clean germanium (100) surface with p(2×2) dimer buckling, band of the Ge-N stretch of N bonded to two C and Ge (one mode per cell) at the reacting site after the step SiMe3(NMe2) → SiMe3* + NMe2*, A_cell = 1.3 nm² by GGA-PBEsol (remark: the product may have lower forms) -> ν̃_harm 532 cm^-1
ordered Hf₀.₅Zr₀.₅O₂ (P2₁, monoclinic), cadmium replacing zirconium, atomically ordered alloy by HSE (remark: the host's gap may be too narrow) -> (2−/0) transition level above the valence band 1.20 eV, (2−/0) transition level below the conduction band 4.54 eV
reaction Ru(C2H5)Cp(CO)2* → Ru(C2H5)Cp(CO)* + CO* on Ru(10-15) precovered with 4.1 C2H5 per nm², lateral cell area: 1.69 nm² by harmonic transition-state theory on optB88-vdW//rev-vdW-DF2 (remark: the same calculation in rev-vdW-DF2 missed its lab check on clean surfaces' barriers; any barrier to entering the layer is left out; may be too fast, as any rise to the separated fragments isn't counted) -> log10 of the probability of reaction per impinging gas molecule at 300 °C, provided the layer does not block it 0.0
Co (P6₃/mmc, hexagonal), isolated 0.79 nm thick (0001) slab, slab of 4 atomic layers, ordered H adlayer (9.6 atoms/nm²) on the top surface, 300 K, transport along [1-100] by GGA-PBEsol (remark: not checked against measurements; for the clean film: a lower magnetic state may have been missed) -> ballistic conductance normalized to the clean-film value in the same crystallographic direction 0.989
PbZrO3 (Pbam), Ag on Zr's site, with the pure elements as reservoirs by HSE (remark: a hybrid suits this metal reservoir poorly; not checked against measurements) -> E_form (E_F at midgap) 9.56 eV, favored charge state for the Fermi level at the gap center -3 e, energy of formation for net charge +1 with the electron chemical potential at the VBM 13.33 eV, energy of formation for net charge 0 with the electron chemical potential at the VBM 13.42 eV, energy of formation for net charge -1 with the electron chemical potential at the VBM 13.72 eV, energy of formation for net charge -2 with the electron chemical potential at the VBM 14.46 eV
amorphous In-Ga-Zn oxide (In:Ga:Zn = 1:1:2), O atom (bonded to 1 Ga and 3 Zn; 3.84 Å from the defect) at an O vacancy (charge +2; the missing O was bonded to 4 Zn; nearest metals Zn at 1.9 Å, Zn at 2.2 Å, Zn at 2.4 Å, Zn at 2.7 Å and Zn at 2.9 Å) by r²SCAN (remark: not checked against measurements; a learned potential made the glass; without the cell's charged background, about 0.2 eV higher per unit of positive charge; with the core hole its sign may differ) -> O 1s BE shift (initial state only) vs. mean O BE of the defect-free film 0.29 eV, initial-state ΔBE(O 1s) vs. the same atom without the defect -0.11 eV
gaseous Sc(OiPr)2, name: diisopropoxoscandium by ωB97M-V//ωB97X-D3(BJ) (remark: not checked against measurements) -> adiabatic IE 5.52 eV
hydroxylated m-HfO₂(-111) termination (per nm²: 2.3 terminal OH, 2.3 μ-OH, 2.3 H₂O), N atom (bonded to 2 C and Hf, and to Hf of the surface) of intact adsorbed Hf(NEtMe)4, 0.76 nm⁻² coverage by PBEsol ΔSCF on r2SCAN+rVV10 geometries (remark: its lab check passed, but had no case like this; at best metastable, as a reacted form is lower; a bond of the surface opens) -> N 1s BE (vs. E_vac of the adsorbate-free surface, one-point calibration to experiment) 402.85 eV